Computed values

Crystal & Symmetry & System & Method & Remark & Result \\
\hline
single W adatom on the Ta(110) surface whose outermost layer is one-quarter Sb & - & - & r2SCAN+rVV10 & the added element's arrangement is assumed & closest Ta separation at the diffusion saddle point (lowest-barrier hop) 2.35 Å; adatom height at the transition state of the easiest hop, relative to the clean surface's outermost atom 1.27 Å; Bader charge at the saddle point for the most favorable hop -0.33 e; unsigned Hirshfeld spin moment of the adatom in the transition state for the easiest hop 0.00 Bohr magnetons \\
gaseous In(OiPr) & - & name: isopropoxoindium & binary-encounter-Bethe (BEB) theory on G0W0 levels//ωB97X-D3(BJ) & not checked against measurements & k$_{iz}$ (Maxwellian, T$_e$ = 2 eV) 5.3e-16 m³/s; k$_{iz}$ (Maxwellian, T$_e$ = 3 eV) 3.7e-15 m³/s; k$_{iz}$ (Maxwellian, T$_e$ = 5 eV) 2.2e-14 m³/s; k$_{iz}$ (Maxwellian, T$_e$ = 10 eV) 1.1e-13 m³/s \\
HfZrO$_4$ (HZO) & Pc & Al dopant on a Hf site paired with a N dopant on an O site, polar orthorhombic phase, Hf and Zr in alternate (001) planes, charge +1, spin 1/2, on the O site with 2 Hf and 1 Zr at a mean 2.11 Å, about C1 symmetry, nucleus: Zr with 6 O at 2.03 to 2.22 Å and 1 N at 2.36 Å, 2.36 Å from the atom with the most spin & HSE & the isotropic part is numerically unsure by about 3 MHz; the isotropic part lacks core polarization & ⁹¹Zr isotropic hyperfine coupling constant 8.51 MHz \\
HBr/m-WO$_3$(001) at a coverage of 5.5 HBr per nm², starting from the clean surface & - & cell area 1.08 nm² & r2SCAN+rVV10 & - & mean Bader charge before modification of surface W bonded to 1 Br of the added atoms 3.12 e; mean net atomic charge (Bader) after modification, surface W with 1 added Br neighbors 3.06 e; mean d(W–O) of intact back bonds, pre-modification, surface W receiving 1 added Br 1.903 Å; mean bond distance from surface W carrying 1 added Br to its back-bonded O neighbors, intact bonds, after modification 1.891 Å \\
2H-MoS2 & P63/mmc & C on S's site next to Cl on S's site, 2H polytype, at the measured lattice, charge -1, atom: Mo with 1 C at 1.99 Å, 4 S at 2.40 to 2.42 Å and 1 Cl at 2.56 Å, 2.0 Å from the defect & HSE06 ΔSCF on r2SCAN geometries & such values missed their lab check, which had only other elements & Mo 3d binding energy shift with respect to the pristine bulk -0.47 eV \\
reconstructed β-Si$_3$N$_4$(0001) without any termination & - & one impact of a neutral 15 eV Ar atom, perpendicular incidence, impact site 0.1 Å from the centre of the largest hollow among the top atoms, path missing N (1.7 Å below the top) by 0.24 Å and Si (1.9 Å below the top) by 1.54 Å, slab temperature 0 K & r2SCAN molecular dynamics & one trajectory, not a mean & largest depth attained by Ar along the inward normal from the uppermost host atom (negative above it) 0.63 Å; smallest projectile–N internuclear distance during the collision 1.90 Å; smallest projectile–Si internuclear distance during the collision 2.07 Å; highest single-atom silicon recoil energy in the target 0.72 eV; highest single-atom nitrogen recoil energy in the target 4.90 eV \\
a-In–Ga–Zn–O with cation ratio In:Ga:Zn = 2:1:2 & - & O atom (neighbours Ga at 1.92 Å (which has 5 O), Zn at 2.03 Å (4 O), In at 2.19 Å (4 O), In at 2.27 Å (6 O); 2.66 Å from the defect) at an O vacancy holding two H (charge 0; as two H on metals; the missing O was bonded to 1 In, 1 Ga and 1 Zn; nearest metals Ga at 1.7 Å, Zn at 2.1 Å, In at 2.2 Å, Zn at 3.4 Å and Ga at 3.5 Å) & HSE06 on r2SCAN geometries & such values missed their lab check; a learned potential made the glass & ¹⁷O quadrupole coupling constant (C_Q) 2.25 MHz; EFG tensor asymmetry 0.86 \\
bilayer In$_2$S$_3$ in the α-In$_2$Se$_3$ structure, fourfold sides facing inward, on the sliding path from AcBbA BcCaB to AcBbA CaAbC stacking & - & vertical pressure P$_z$ = 1 GPa, site labels in bottom-up order, uppercase anions & rev-vdW-DF2 & not checked against measurements; a layer's own planes slip at some shifts, so it may keep its form only by symmetry & shear domain-wall energy per unit length in the FK model 0.833 eV/nm; FK-model line energy of a tensile stacking boundary 1.470 eV/nm; tensile soliton width (Frenkel-Kontorova model) 5.10 nm \\
monoclinic HfO2 & P21/c & Nb on Hf's site next to interstitial H, charge +1, spin 1/2, about C1 symmetry, nucleus: H with 1 O at 0.98 Å and 1 Nb at 2.33 Å, part of the defect, 2.33 Å from the atom with the most spin & r2SCAN on HSE06 geometries & - & A$_{iso}$(¹H) 17.8 MHz; ¹H dipolar hyperfine coupling T (A∥ = a$_{iso}$ + 2T) 5.32 MHz; atomic spin population (Voronoi partitioning) 0.018 electrons \\
α-cristobalite SiO$_2$(101) surface with 4.9 single silanol groups/nm² & - & reaction B-O-H* + AlMe3 → B-O-AlMe2* + CH4 (next cycle's ligand exchange; following O-H* + BCl3 → O-BCl2* + HCl and then O-BCl2* + H2O → O-BCl(OH)* + HCl and then O-BCl(OH)* + H2O → O-B(OH)2* + HCl; the grafted B is bonded to one O of the surface), simulation cell of area 1.63 nm² & transition-state theory on rev-vdW-DF2//r2SCAN+rVV10 & r2SCAN+rVV10 missed its lab check on barriers & lg(r/s⁻¹) per vacant site for reaction from the gas phase at 300 °C and 1 Torr 4.4; lg(r/s⁻¹) per vacant site for reaction from the gas phase at 400 °C and 1 Torr 3.8; base-10 log of the elementary-step rate constant, in s⁻¹, from the adsorbed initial state at 100 °C 7.8; base-10 log of the elementary-step rate constant, in s⁻¹, from the adsorbed initial state at 200 °C 9.0; base-10 log of the elementary-step rate constant, in s⁻¹, from the adsorbed initial state at 300 °C 9.7; base-10 log of the elementary-step rate constant, in s⁻¹, from the adsorbed initial state at 400 °C 10.2 \\
bare W(110) & - & C atom (bonded to O and Ru, and to 2 W of the surface) of intact adsorbed RuCpEt(CO)2, coverage 0.88 per nm² & r2SCAN ΔSCF on r2SCAN+rVV10 geometries & its lab check passed, but had no case like this & C 1s core-level binding energy (CLBE, Fermi-level reference, aligned to one measured peak) 284.67 eV \\
cubic scandium oxide & - & Be hopping between interstitial positions, path: the lowest for long-range travel, charge +2 & HSE & not checked against measurements & diffusion energy barrier 1.77 eV; migration volume (positive if pressure raises the barrier) -5.2 Å³; lowest slope of migration energy vs. tensile biaxial strain in the (001) plane among hop orientations -6 meV/%; dE_m/dε for in-plane biaxial strain, (001) plane (ε > 0 in tension, max. over orientations) 115 meV/%; smallest signed change in migration barrier per unit tensile strain over all orientations, uniaxial stress along [110] -14 meV/%; maximum strain derivative of the migration barrier over orientations, uniaxial stress along [110] (tensile strain positive) 101 meV/% \\
InAlP$_2$ (P-4m2) with O replacing 6.25% of the P atoms, i.e. 1.4×10²¹ O atoms per cm³ & - & periodically doped ordered alloy, neutral impurities, r2SCAN cell parameters from before doping, excluding SOC & TASK on r2SCAN geometries & not checked against measurements & doping-induced shift of the lowest sublevel of the split conduction band edge (majority spin) 0.107 eV; lowest majority-spin CBM sublevel spectral weight 48 %; shift of the second-lowest majority-spin component of the split CBM relative to the undoped CBM 0.182 eV; spectral weight of the second-lowest level into which the conduction band edge splits, majority spin 24 %; third-lowest conduction band edge sublevel shift on doping (majority spin) 0.391 eV; majority-spin spectral weight of the third-lowest level of the split bottom of the conduction band 10 % \\
Si–C bond cleavage in the low-k organosilicate cluster model Si(OSiH$_3$)$_2$(OH)–CH$_3$ by F⁻ with NH$_4$⁺ in aqueous solution & - & reactants plus 3 explicit H2O, preformed etchant complex conc. 1 M, direct non-adduct route & ωB97M-V/SMD//B3LYP-D4 & this method missed its lab check & Gibbs energy of activation at 25 °C taken as the largest increase from the reactants or any preceding minimum 175.6 kJ mol⁻¹; log10(k$_{Eyring}$/s⁻¹) per bond at 25 °C with 1 mol/L pre-associated etchant -18.0 \\
β-gallium oxide & C2/m & Zr dopant on a Ga site paired with a Ga monovacancy, Ga sites: CN = 4 to O, d$_{avg}$ = 1.84 Å, and CN = 4 to O, d$_{avg}$ = 1.84 Å, M = 1 μB (q = -1), 0 μB (q = -2), metastable at q = -1 & HSE & it has rearranged away from the named sites; one charge is never the lowest (negative U); the carrier changes its orbital on the way; the host also self-traps holes; from an extrapolated curve; such barriers missed their lab check, and real ones can be far lower & hole capture barrier E$_b$ (classical, CCD, initial charge state q = -2) 0.02 eV \\
amorphous In-Ga mixed oxide with a molar In-to-Ga ratio of 2:1 & - & O atom (bonded to 2 In and 1 Ga; 2.80 Å from the defect) at interstitial H (charge -1; as H on metal; nearest metals In at 1.8 Å, In at 2.0 Å, Ga at 2.7 Å, In at 3.5 Å and In at 3.6 Å) & r²SCAN & not checked against measurements; a learned potential made the glass; usually not the lowest form at this charge; includes a lasting rearrangement of the glass; without the cell's charged background, about 0.2 eV higher per unit of positive charge; with the core hole its sign may differ & initial-state ΔBE(O 1s) vs. the O mean in the defect-free film 0.62 eV; initial-state contribution to the O 1s binding energy shift, referenced to the same atom with no defect present 0.25 eV \\